Computed values

Compound & Symmetry & Theory & Remark & Enthalpy of formation [eV atom⁻¹] \\
\hline
CoNiRhRu & Cmm2 & r2SCAN & doubtful & 0.25 \\
NiIr8 & I4/mmm & SevenNet-l3i5 (machine-learned potential) & - & 0.00 \\